DFT results

Formula, Symmetry, Case, Method, Remark, Result
Ge5Si, Cm, "neutral Si vacancy, 30-atom cell", PBE, -, calculated E_gap (HOMO-LUMO) 0.000 eV
silicon monophosphide (SiP), -, "neutral Si-on-P antisite defect (Si_P) (site 1 of 3) in a sheet, 36 atoms/cell", HSE06@PBE, -, calculated E_gap (HOMO-LUMO) 1.339 eV; total magnetic moment per cell 1 Bohr magnetons; largest local spin magnetic moment μ_spin 0.234 Bohr magnetons
InGaAl2N4, P-42m, "neutral N-on-Al antisite, 32-atom cell", PBE0@PBE, doubtful, calculated E_gap (HOMO-LUMO) 2.171 eV
ordered Ge0.1875Si0.8125, "R3m, #160", "As-for-Ge substitution (As_Ge) (site 3 of 3), 1/6 substitution", GFN1-xTB (tight binding), -, calculated E_gap (HOMO-LUMO) 0.000 eV
strontium titanium oxide (SrTiO3), "Pm, #6", "Ni-for-Ti substitution (Ni_Ti), 1/6 substitution", HSE06, -, calculated E_gap (HOMO-LUMO) 1.853 eV
zinc blende gallium monoarsenide, "F-43m, #216", "neutral Ga-on-As antisite defect (Ga_As), 54 atoms/cell", PBE, "doubtful: the moment doesn't fit the electron count, so bands are partly filled on this k-mesh", calculated E_gap (HOMO-LUMO) 0.000 eV
Ge3Si, P3m1, -, GFN1-xTB (tight binding), -, calculated E_gap (HOMO-LUMO) 0.172 eV
Cd2Sn2AsP3, "C2, #5", -, PBE, -, calculated E_gap (HOMO-LUMO) 0.047 eV